DFT results

## Cu₂Rh₅ in Immm
DFT (r2SCAN) results
mean atomic volume: 13.2 Å³ per atom

## Sn₂Rh₂YMg in P3̄m1, on the lattice of MgYRh2Ge2
hybrid DFT (HSE06) results
elastic constant C33: 180.1 GPa
elastic constant C44: 91.19 GPa
VRH Poisson's ratio: 0.330
polycrystalline longitudinal elastic wave velocity v_l: 5.402 km/s
transverse elastic wave velocity in the polycrystal: 2.722 km/s
Debye temperature derived from elastic moduli: 351.1 K

## AuAgPt₃ in Cm, Cm order
DFT (PBEsol) results
electronic density of states near the Fermi level (within about 0.4 eV): 0.889 states/eV per atom

## Ni₂PtCo₃W₂ in Pmm2, +1.5% uniaxial strain along [001]
PET-OMat-S (machine-learned potential) results
total energy per atom referenced to zero strain: 1.997 meV/atom
axial stress under uniaxial loading (tensile positive): 3.235 GPa

## PdRbCsSi₂ in P3m1
DFT (r2SCAN) results
B_0: 19 GPa

## SnC in P2₁/m, at 2.5 GPa
DFT (LDA) results
electronic density of states near the Fermi level (within about 0.2 eV): 0.304 states/eV per atom

## Mn2CuNiSe4 in P-42m
DFT (PBEsol) results
mass density: 5.604 g cm⁻³
nearest-neighbor distance averaged over all atoms: 2.384 Å
lattice parameter a: 5.442 Å
cell parameter along the c axis: 5.482 Å
average distance from the Ni site to its 4 nearest neighbors: 2.421 Å

## AgPd₇ in Fm3̄m
DFT (r2SCAN) results
B_0: 172 GPa

## Si2H4O2SSe in Pc, at 1 GPa
rVV10 results
mean atomic volume: 13.8 Å³ per atom

## AlZnIr₂ in P4/mmm
DFT (r2SCAN) results
mean atomic volume: 13.5 Å³ per atom

## C₁₀H₁₀F₆IN₂P in C2/m
r2SCAN+D3(BJ) results
shortest P–neighbor distance in the first coordination shell: 1.618 Å
first-shell P bond distance (max.): 1.619 Å

## GaMnCo₂ in P4/mmm, started as P4/mmm (form 1)
DFT (PBEsol) results
B_0: 212 GPa

## Fe3CoPdNi in P4mm
EAM (force field) results
remark: doubtful: it relaxed to a cell whose proportions differ from the given one's by over 8%
elastic constant C44: 107.2 GPa
VRH Poisson's ratio: 0.350

## PdPt₂Co in P4/mmm, spins up-up-down-down
PBEsol+SOC results
total magnetic moment per atom: 0.00 μ_B/atom

## MnLaMg₂Ba in P4/mmm
DFT (PBEsol) results
remark: doubtful
mean atomic volume: 28.5 Å³ per atom

## Sn₂Be₂P₃Sb in C2
vdW-DF2 results
wavenumber of the lowest-lying optical phonon at the Brillouin zone centre (negative if imaginary): 85.68 cm⁻¹

## KSbI₄ in C2/m
PBEsol+D3 results
hole effective mass (harmonic mean over directions): 0.446 m₀
Hill-averaged shear modulus G_H: 8.34 GPa
Hill-averaged Young's modulus: 21.91 GPa
VRH Poisson's ratio: 0.314

## α-PbO, +6.75% shear strain between [100] and [001]
optB86b-vdW results
electron effective mass: 0.32 m₀

## Li4UO5 in I4/m, +0.75% biaxial strain in the (001) plane
MACE-MPA-0 (machine-learned potential) results
remark: without LO-TO splitting
highest phonon wavenumber at q = 0 (without LO–TO splitting): 694 cm⁻¹

## ordered Sn₀.₁Ge₀.₁Si₀.₈ in Imm2
DFT (r2SCAN) results
hole effective mass (harmonic mean over directions): 0.199 m₀

## TaZr₄C₅ in I4/m
DFT (r2SCAN) results
electronic density of states near the Fermi level (within about 0.2 eV): 0.180 states/eV per atom

## Ti3IrPdIn3 in P-6
DFT (r2SCAN) results
lattice parameter a: 7.350 Å
cell parameter along the c axis: 3.072 Å
mass density: 9.088 g cm⁻³
nearest-neighbor distance averaged over all atoms: 2.719 Å

## HfTe₅ in Cmcm
rVV10 results
B_0: 25 GPa

## ZnBr₂ in I4̄2d
DFT (r2SCAN) results
lattice parameter a: 5.828 Å
cell parameter along the c axis: 10.68 Å
mass density: 4.122 g cm⁻³
nearest-neighbor distance averaged over all atoms: 2.423 Å
observed: ZnBr2 (I41/acd): density 4.22 g/cm³